First-principles data

We ran PET-MAD (a learned potential) on the Si diffusion step in model A of non-crystalline SiO2 (O-Si⁴⁺-O route around site 40, Si-O-Si bridges at 128° and 128°) and found that its formation energy referenced to the atom in crystalline Si is 4.66 eV.